* tetragonal NbCrGe in P4/nmm, No. 129, double counting: fixed, bands: pbesol, kelvin: 600: PBEsol+DMFT at 600 K with a fixed double counting minimum of the magnetic-ion character at the VBM and at the CBM (DMFT, 0 if gapless or if the gap is set by a wide band) 0.00 %
* cubic BaRuBe₁₂ in Fm3̄c, No. 226: r2SCAN shear modulus of elasticity 43.9 GPa, elastic modulus 112 GPa
* Cs2ZnSn in Cmcm: HSE06 calculated band-gap energy 1.1 eV
* monoclinic NiIn₂GeO₆ in Pc, No. 7: r2SCAN+U V/N 11 A^3/atom
* BaZrSnO5 in Imm2: r2SCAN V/N 14 A^3/atom
* tetragonal HgBeTe₂ in I4̄2d, No. 122: r2SCAN's harmonic phonons, and in part a learned potential's expansion of a structure that it relaxed and DFT didn't zero-point renormalization of the band gap (r2SCAN phonons) -87 meV, band gap renormalization at 300 K relative to the static lattice (r2SCAN phonons) -218 meV, rate of band-gap change with temperature around 300 K, using r2SCAN lattice dynamics -0.576 meV/K
* Pd2AuGaO5 in P21/m: r2SCAN calculated density 8.36 g/cm^3, ΔE vs. competing phases 37 meV/atom, cohesive energy per atom 4.04 eV atom⁻¹
* monoclinic PNO₅ in Cc, No. 9: HSE06+D3 calculated band-gap energy 6.3 eV